r²SCAN+rVV10 run on FeVTe₃ (space group P2₁/m, #11) finished: total magnetic moment per atom = 0.00 μ_B/atom
r²SCAN+rVV10, against HSE06's band edges run on Ba₃TaAs₃O (space group Pnma, #62), substitutional ruthenium impurity at the tantalum site (Ru(Ta)) finished: donor level below the CBM = 0.99 eV, acceptor transition level relative to the valence band maximum = 1.02 eV, distance of the deepest charge transition level from the closer band edge = 0.64 eV, defect emission peak energy = 0.76 eV, classical energy barrier to non-radiative capture at the defect = 0.60 eV
r²SCAN run on La₂Pd₁₂Si₇ (space group P-3, #147) finished: shear modulus μ = 57 GPa, elastic modulus = 152 GPa
r²SCANh run on Ag₈Al₇WO₁₆ (space group P-3m1, #164) (remark: the magnetic order is undecided) finished: total magnetic moment per atom = 0.09 μ_B/atom
r²SCAN run on Zr2Ru5SiB2 (space group P4/mbm) finished: mean atomic volume = 13.1 Å^3/atom
r²SCAN run on chalcopyrite TlCuS₂ finished: crystal density = 6.19 g/cm3, energy relative to the most stable decomposition products = 1 meV per atom, E_coh = 3.29 eV/atom, DOS at the Fermi level = 0.02 per eV per atom; vs measured: density 6.32 g/cm³ (chalcopyrite)
r²SCAN run on ordered CuAlTe₀.₅Se₁.₅ (space group C2, #5) finished: bulk modulus = 67 GPa
HSE run on Rb2SnP2 (space group Ibam) finished: formation enthalpy = -0.41 eV/atom
r²SCAN+rVV10 run on GaSe₂ (space group C2/m, #12) finished: calculated energy band gap = 0.44 eV
r²SCAN run on MnFe2Ga3 (space group P4/mmm), (103) surface finished: specific surface energy = 1.15 J m-2
r²SCAN run on BaMg4Pd2 (space group P42/mnm) finished: formation enthalpy = -0.46 eV/atom
an optimally tuned hybrid (PBE-based) run on TlAg₇B₂₄O₄₀ (space group P1, #1) finished: tuned short-range exact-exchange admixture = 43.5 %, spatial spread of the Wannier orbital on which the hybrid functional is tuned = 0.71 Å²
r²SCAN run on L10 CoPt (space group P4/mmm), interstitial Co (remark: with the framework broken) finished: binding energy Eb of one inserted Co atom = -2.34 eV
the study of doping limits (r²SCAN+rVV10, against HSE06's band edges) run on Cu2CdGeTe2Se2 (space group C2) finished: n-type Fermi-level pinning position below the conduction band edge = 0.29 eV, p-type doping limit relative to the valence band maximum = -0.08 eV
HSE run on keutschite (AgCu₂AsS₄) finished: formation enthalpy = -0.26 eV/atom
r²SCAN+rVV10, against HSE06's band edges run on MgCd2ZnSe4 (space group I-4), Na on Cd's site finished: acceptor transition level relative to the valence band maximum = 0.44 eV, distance of the deepest charge transition level from the closer band edge = 0.44 eV
r²SCAN+U run on CoMn2O3 (space group P-3m1) finished: formation enthalpy = -1.72 eV/atom
r²SCAN+rVV10 run on Ba₂In (space group Pnma, #62) (remark: the magnetic order is undecided) finished: total magnetic moment per atom = 0.11 μ_B/atom
RPBE run on La2PSe (space group R-3m), (10-14) surface finished: RPBE E_ads(N₂, molecular) = -0.13 eV
r²SCAN+rVV10 run on LiYb₂Cl₅ (space group C2/c, #15) finished: crystal density = 5.18 g/cm3, energy relative to the most stable decomposition products = -1 meV per atom, E_coh = 4.14 eV/atom
r²SCAN run on hawleyite (cadmium(II) sulfide), (110) surface plane (remark: on (110), next to Cd and S) finished: Ea(H₂* dissociation, r2SCAN) = 1.14 eV, DFT-r2SCAN reaction barrier for H₂ dissociation starting from the free molecule and clean surface = 1.072 eV, energy of dissociatively adsorbed H₂ with adjacent fragments, using the r²SCAN functional = 0.77 eV, transition-state (TS) energy for H₂ splitting at the r2SCAN level = 1.07 eV
r²SCAN run on Sc₄AgIn₃ (space group Im-3m, #229) (remark: the magnetic order is undecided) finished: total magnetic moment per atom = 0.00 μ_B/atom
r²SCAN run on LaNiRhGa2 (space group P4/nmm) finished: total magnetic moment per atom = 0.00 μ_B/atom
r²SCAN+rVV10 run on SrAg2SiS4 (space group I-42m) finished: formation enthalpy = -1.02 eV/atom
r²SCAN+rVV10 run on NaPrF4 (space group P1) finished: mean atomic volume = 13.3 Å^3/atom
r²SCANh run on Mg₁₆SiC₇ (space group Fm-3m, #225) finished: crystal density = 2.45 g/cm3, energy relative to the most stable decomposition products = 214 meV per atom
r²SCAN run on ordered ZnSe₀.₈S₀.₂ (210) surface (space group I-4, #82) (remark: on (210), next to S and Zn) finished: DFT-r2SCAN reaction barrier for H₂ dissociation starting from the free molecule and clean surface = 1.255 eV, Ea(H₂* dissociation, r2SCAN) = 1.31 eV, transition-state (TS) energy for H₂ splitting at the r2SCAN level = 1.25 eV, energy of dissociatively adsorbed H₂ with adjacent fragments, using the r²SCAN functional = 1.02 eV
r²SCAN+rVV10 run on Cs₆OBr₄ (space group R-3c, #167) finished: mean atomic volume = 41.5 Å^3/atom
r²SCANh run on LiTlZnS₂ (space group I-4m2, #119) finished: calculated energy band gap = 2.69 eV
r²SCAN run on TiCr3Al2C2 (space group P3m1), (0001) surface finished: specific surface energy = 2.34 J m-2
r²SCAN run on In₂Ti₅N₃ (01-18) surface (space group R-3m, #166) finished: electron work function = 3.42 eV
r²SCAN run on Y₂Fe₃Al (11-23) surface (space group R-3m, #166) finished: electron work function = 3.36 eV